First-principles data

When WB2 (space group R-3m) is calculated with PBEsol, the ΔH<sub>f</sub> is -0.39 eV/atom. We ran PET-OMAD-S (machine-learned potential) on InLaS<sub>2</sub> (space group R3m, #160) and found that its ΔH<sub>f</sub> is -1.33 eV/atom.